delafossite AgLuO2 [R-3m] by HSE → cell volume per atom 15.8 Å3/atom